Sn_Mo defect 0.6 Å beneath the Si-terminated (110) surface of Mo3Si by r2SCAN+rVV10 on rescaled rev-vdW-DF2 geometries (remark: the same calculation in rev-vdW-DF2 missed its lab check on pure metals) => formation energy of substitutional Sn on the Mo site (relative to bulk solid α-Sn and Mo) 1.05 eV, E_seg (vs. equivalent site 4.1 Å deep, negative when this site is preferred) -1.90 eV
substitutional Hf at a site 4.6 Å below the Nb(110) surface by r2SCAN+rVV10 on rescaled rev-vdW-DF2 geometries (remark: the same calculation in rev-vdW-DF2 missed its lab check on pure metals) => substitution energy E_sub (Hf on the Nb site, elemental solid reference states) 0.25 eV
Ni_Mo in MoSi2(112) (tetragonal, Si-terminated, site depth 3.1 Å) by rev-vdW-DF2 (remark: this method missed its lab check on pure metals) => substitutional formation energy referenced to ferromagnetic solid Ni and to solid Mo 1.30 eV, E_seg (vs. equivalent site 5.0 Å deep, negative when this site is preferred) -0.53 eV
As in place of one Si atom 3.0 Å below the Si-terminated NiSi2(111) surface by r2SCAN+rVV10 on rescaled rev-vdW-DF2 geometries (remark: the same calculation in rev-vdW-DF2 missed its lab check on pure metals) => substitution energy of As for Si (As referenced to gas-phase AsH3 minus 3/2 H2, Si to solid Si) 0.44 eV, E_seg (vs. equivalent site 4.6 Å deep, negative when this site is preferred) 0.00 eV
Ag_Ru defect 1.3 Å beneath the Al-terminated (100) surface of RuAl by rev-vdW-DF2 (remark: this method missed its lab check on pure metals) => substitution energy E_sub (Ag on the Ru site, elemental solid reference states) 1.16 eV, E_seg (vs. equivalent site 4.3 Å deep, negative when this site is preferred) 0.68 eV
As_Si defect 2.1 Å beneath the Sc-terminated (010) surface of ScSi, axes c < a < b by rev-vdW-DF2 (remark: this method missed its lab check on pure metals) => substitution energy of As for Si (As referenced to gas-phase AsH3 minus 3/2 H2, Si to solid Si) -1.14 eV, E_seg (vs. equivalent site 5.4 Å deep, negative when this site is preferred) -0.01 eV
F in place of one Co atom in the top plane of the ferromagnetic Co(0001) surface, F relaxes off the site by BEEF-vdW on rescaled rev-vdW-DF2 geometries (remark: the same calculation in rev-vdW-DF2 missed its lab check on pure metals) => formation energy of substitutional F on the Co site, with μ_F from gas-phase HF − ½ H2 and μ_Co from ferromagnetic bulk Co 0.36 eV, E_seg (vs. equivalent site 4.0 Å deep, negative when this site is preferred) -2.80 eV
S in place of one Si atom in the top plane of the Si-terminated CoSi2(111) surface by r2SCAN+rVV10 on rescaled rev-vdW-DF2 geometries (remark: the same calculation in rev-vdW-DF2 missed its lab check on pure metals; the thin clean slab is slightly more stable with its upper planes slid) => S-for-Si substitutional energy with μ(S) = E(H2S, gas) − E(H2, gas) and μ(Si) = E(solid Si) per atom -0.88 eV, E_seg (vs. equivalent site 6.1 Å deep, negative when this site is preferred) -1.85 eV
substitutional C atom in the top layer of Rh(100), C relaxes off the site by RPBE on rescaled rev-vdW-DF2 geometries (remark: the same calculation in rev-vdW-DF2 missed its lab check on pure metals) => reaction energy for C substitution on the Rh site, consuming CH4(g) and producing 2 H2(g) and Rh(s) 1.79 eV, E_seg (vs. equivalent site 3.7 Å deep, negative when this site is preferred) -1.83 eV
substitutional P at a site 3.9 Å below the Pd(100) surface by r2SCAN+rVV10 on rescaled rev-vdW-DF2 geometries (remark: the same calculation in rev-vdW-DF2 missed its lab check on pure metals) => substitution energy of P for Pd (P referenced to gas-phase PH3 minus 3/2 H2, Pd to solid Pd) -1.21 eV
substitutional aluminum on an titanium site in a-Ru50Ti50, mean over sites by r2SCAN (remark: not checked against measurements; a learned potential made the glass; only 1 site gave a value) => substitutional formation energy referenced to bulk Al and bulk Ti -0.26 eV
N_Si in CoSi(100) (Co/Si-terminated, site depth 3.0 Å), N relaxes off the site by RPBE on rescaled rev-vdW-DF2 geometries (remark: the same calculation in rev-vdW-DF2 missed its lab check on pure metals; the clean slab may be magnetic; run without spin, though it may be magnetic) => substitution energy of N for Si (N referenced to gas-phase NH3 minus 3/2 H2, Si to solid Si) 4.36 eV
C in place of one Si atom in the top plane of the Ru/Si-terminated CsCl-type RuSi(110) surface, C relaxes off the site by BEEF-vdW on rescaled rev-vdW-DF2 geometries (remark: the same calculation in rev-vdW-DF2 missed its lab check on pure metals) => reaction energy for C substitution on the Si site, consuming CH4(g) and producing 2 H2(g) and Si(s) 4.18 eV, E_seg (vs. equivalent site 4.2 Å deep, negative when this site is preferred) 0.02 eV
Pt in place of one Al atom 2.7 Å below the Al-terminated γ-TiAl(110) surface, indices of the four-atom cell by BEEF-vdW on rescaled rev-vdW-DF2 geometries (remark: the same calculation in rev-vdW-DF2 missed its lab check on pure metals) => substitution energy E_sub (Pt on the Al site, elemental solid reference states) -1.13 eV, E_seg (vs. equivalent site 5.5 Å deep, negative when this site is preferred) -0.08 eV
Zn in place of one W atom in the top plane of the W(100) surface by RPBE on rescaled rev-vdW-DF2 geometries (remark: the same calculation in rev-vdW-DF2 missed its lab check on pure metals; a whole plane shifted sideways, so it may depend on the slab's size) => substitution energy E_sub (Zn on the W site, elemental solid reference states) -0.90 eV, E_seg (vs. equivalent site 4.6 Å deep, negative when this site is preferred) -2.35 eV
Ga in place of one Cu atom 5.4 Å below the Cu(100) surface by RPBE on rescaled rev-vdW-DF2 geometries (remark: the same calculation in rev-vdW-DF2 missed its lab check on pure metals) => substitution energy of Ga for Cu (Ga referenced to gas-phase GaH3 minus 3/2 H2, Cu to solid Cu) -1.53 eV